{"formula": "amorphous Ga-Zn mixed oxide with a molar Ga-to-Zn ratio of 1:2", "case": "Ga atom (neighbours O at 1.88, 1.89, 1.94 and 2.30 Å; H at 1.66 Å; nearest metal Zn at 2.96 Å; 1.66 Å from the defect) at an O vacancy holding one H (charge 0; as H on metal; the missing O was bonded to 2 Ga and 1 Zn; nearest metals Zn at 1.9 Å, Ga at 2.0 Å, Ga at 2.0 Å, Zn at 2.5 Å and Ga at 3.3 Å)", "xc": "DFT-r2SCAN", "remark": "not checked against measurements; a learned potential made the glass; it may ionize in a larger cell; this method's Ga and In couplings were 30 to 70% too small in two measured radicals; the isotropic part lacks core polarization; this form is never the stable one in HSE06", "isotropic ⁶⁹Ga hyperfine coupling [MHz]": 422, "principal ⁶⁹Ga hyperfine value (smallest in size) [MHz]": 409, "principal ⁶⁹Ga hyperfine value (middle in size) [MHz]": 410, "principal ⁶⁹Ga hyperfine value (largest in size) [MHz]": 446}
{"formula": "OH-terminated amorphous HfO2 (6.7 OH nm⁻²)", "case": "reaction BuCCH → C6H9* + H* (by C-H scission; BuCCH = 1-hexyne), supercell area of 1.19 nm²", "xc": "r2SCAN+rVV10", "remark": "not checked against measurements; one patch of a glass that a learned potential made", "reaction energy (from the separated reactants to the adsorbed products) [eV]": -0.33}
{"formula": "InGaZnO4 (amorphous, low density, 5.24 g/cm³)", "case": "O atom (bonded to 1 In, 1 Ga and 2 Zn; to 1 In, 1 Ga and 1 Zn without the defect; 3.05 Å from the defect) at an O vacancy (charge 0; the missing O was bonded to 1 In and 2 Zn; nearest metals Zn at 1.6 Å, In at 1.8 Å, Zn at 2.1 Å, Zn at 3.8 Å and In at 4.0 Å)", "xc": "HSE06 on r2SCAN geometries", "remark": "such values missed their lab check; a learned potential made the glass", "quadrupole coupling C_Q of ¹⁷O [MHz]": -4.08}
{"formula": "wurtzite GaN with Y on 33.3% of the cation sites", "case": "(0001) film at -2% biaxial strain, one quasi-random Ga32Y16N48 cell, single domain", "xc": "DFT (LDA)", "remark": "not checked against measurements", "elastic constant C11 [GPa]": 237, "elastic constant C12 [GPa]": 134, "elastic constant C13 [GPa]": 131, "elastic constant C33 [GPa]": 247, "elastic constant C44 [GPa]": 47}
{"formula": "the gas-phase reaction RhCp(chd) → Rh(chd) + Cp", "case": "chd: 1,3-cyclohexadiene", "xc": "PBE0-D3(BJ)", "remark": "not checked against measurements; a structure keeps a stray imaginary mode", "bond dissociation enthalpy at 298 K [kJ/mol]": 439.4, "reaction entropy at 298 K and 1 bar [J/(mol K)]": 217}
{"formula": "bare Ru(0001) surface", "case": "(2,4-dimethylpentadienyl)(ethylcyclopentadienyl)ruthenium adsorbed on a full inhibitor layer of pyridine (bound by pyridine → pyridine*; 2.5 per nm²), supercell area of 1.57 nm²", "xc": "transition-state theory on r2SCAN+rVV10", "remark": "not checked against measurements; with estimated vibrations", "Arrhenius activation energy of molecular desorption (250 °C) [eV]": 0.77, "log10 of the prefactor of molecular desorption in s⁻¹ (250 °C)": 18.9, "log10 of the rate constant of molecular desorption in s⁻¹ (150 °C)": 9.7, "log10 of the rate constant of molecular desorption in s⁻¹ (250 °C)": 11.5, "log10 of the rate constant of molecular desorption in s⁻¹ (350 °C)": 12.7}
{"formula": "the gas-phase ligand exchange WOF4 + Al(CH3)3 → WO(CH3)F3 + Al(CH3)2F", "xc": "ωB97X-D3(BJ)", "transition-state entropy at 298 K and 1 bar (relative to the separated reactants, singlet path, step 2 of 2) [J/(mol K)]": -180.7, "zero-point contribution to the transition-state enthalpy (relative to the separated reactants, singlet path, step 2 of 2) [kJ/mol]": 8.2}
{"formula": "InNi2Ti2", "sg": "No. 136", "case": "cell and coordinates from the r²SCAN meta-GGA", "xc": "PBEsol + Boltzmann transport with a constant mean free path", "remark": "the same calculation in r2SCAN missed its lab check; so anisotropic that a polycrystal's value can lie far from the mean", "ordinary weak-field Hall coefficient at 295 K (negative if electron-like) (field along a) [×10⁻¹⁰ m³/C]": 4.17, "ordinary weak-field Hall coefficient at 295 K (negative if electron-like) (field along c) [×10⁻¹⁰ m³/C]": 7.07, "ordinary weak-field Hall coefficient at 295 K (negative if electron-like) (averaged over directions) [×10⁻¹⁰ m³/C]": 5.14}
{"formula": "Si–Ge bond cleavage in Si(GeH3)3-GeH3 (a cluster model of SiGe) by OH⁻ in aqueous solution", "case": "with 3 extra explicit water molecules and 1 M etchant, via an associative route", "xc": "ωB97M-V/SMD//B3LYP-D4", "remark": "this method missed its lab check; ωB97M-V's barriers for Ge and SiGe are far above those from measured etch rates", "Gibbs energy barrier at 25 °C (largest rise from the reactants or any minimum reached first) [kJ/mol]": 55.5, "log10 of the Eyring rate per bond in s⁻¹ (25 °C, 1 mol/L of etchant)": 3.1, "log10 of the second-order Eyring rate constant per bond in L mol⁻¹ s⁻¹ (25 °C, dilute limit)": 3.1}
{"formula": "gas-phase dissociation BH3(thf)⁺ → BH3⁺ + THF", "case": "thf: tetrahydrofuran", "xc": "ωB97M-V//ωB97X-D3(BJ)", "remark": "not checked against measurements", "dissociation energy at 0 K [eV]": 4.17}
{"formula": "bare Cu(111) surface", "case": "HfCl4 adsorbed on a full inhibitor layer of CF3COOH (bound by CF3COOH → C2O2F3* + ½ H2; 6.1 per nm²), less one molecule per cell,, supercell area of 1.48 nm²", "xc": "transition-state theory on optB88-vdW//r2SCAN+rVV10", "remark": "not checked against measurements; it binds more strongly between the inhibitors; rates may be too high at low temperature; with estimated vibrations", "Arrhenius activation energy of molecular desorption (250 °C) [eV]": 0.68, "log10 of the rate constant of molecular desorption in s⁻¹ (150 °C)": 8.3, "log10 of the rate constant of molecular desorption in s⁻¹ (250 °C)": 9.9, "log10 of the rate constant of molecular desorption in s⁻¹ (350 °C)": 10.9}
{"formula": "gas-phase dissociative electron attachment e⁻ + tfac → CH3C(O)CHCCF3 + O⁻", "case": "parent molecule: the neutral radical of the trifluoroacetylacetonato ligand", "xc": "r2SCAN-D4//ωB97X-D3(BJ)", "remark": "not checked against measurements", "thermochemical threshold energy at 0 K [eV]": 4.00}
{"formula": "amorphous Ga2O3", "case": "Ga atom (bonded to 5 O; 3.40 Å from the defect) at interstitial H (charge -1; as a hydroxyl; nearest metals Ga at 2.4 Å, Ga at 2.4 Å, Ga at 2.8 Å, Ga at 3.2 Å and Ga at 3.4 Å)", "xc": "LAK on r2SCAN geometries", "remark": "such values missed their lab check; a learned potential made the glass; metals trap two of the electrons, and in HSE06 such forms are almost never as stable as charge +1; includes a lasting rearrangement of the glass", "quadrupole coupling C_Q of ⁷¹Ga [MHz]": -23.5}
{"formula": "δ-hafnium nitride", "case": "cell and coordinates from the r²SCAN meta-GGA", "xc": "PBEsol + Boltzmann transport with a constant relaxation time", "remark": "the same calculation in r2SCAN missed its lab check on Hall coefficients for a constant mean free path", "ordinary weak-field Hall coefficient at 295 K (negative if electron-like) [×10⁻¹⁰ m³/C]": -1.21}
{"formula": "aqueous dissociation ([Fe(C2HO4)(H2O)5]^2+ = [Fe(C2O4)(H2O)4]^+ + H2O + H^+)", "case": "ligand, in any protonation state: oxalate", "xc": "ωB97M-V/SMD//B3LYP-D4 with 12 explicit outer waters", "remark": "this method missed its lab check; the method's mean absolute error on like measurements is 1.6 log units", "pKa at 25 °C": -2.2, "standard Gibbs energy of reaction at 25 °C [kJ/mol]": -12.6}
{"formula": "amorphous phase of In-Ga-Zn-O with 1:2:1 cation stoichiometry", "case": "Ga atom (with a share of the trapped electrons; neighbours O at 1.86, 1.87 and 1.91 Å; nearest metal Zn at 2.70 Å; 1.61 Å from the defect) at an O vacancy (charge 0; the missing O was bonded to 2 Ga and 1 Zn; nearest metals Zn at 1.6 Å, Ga at 1.6 Å, Ga at 1.6 Å, Ga at 3.1 Å and Ga at 3.3 Å)", "xc": "HSE06 on r2SCAN geometries", "remark": "such values missed their lab check; a learned potential made the glass", "quadrupole coupling C_Q of ⁷¹Ga [MHz]": 9.2, "field-gradient asymmetry η": 0.60}